Simulation summary

Formula & System & Theory & Remark & Thermodynamically stable charge state with the Fermi level at the Ge valence band maximum [e] & q(E_F = E_C), Ge [e] \\
\hline
Ge vacancy near the GeO2/Ge(001) interface & 2.1 Å into the Ge from interface 1, Ge coordination 4 & TASK & one site in one model; shallow levels aren't counted; the defect moves or rebonds away from this site; includes a wider rearrangement of the stack & 0.00 & -2 \\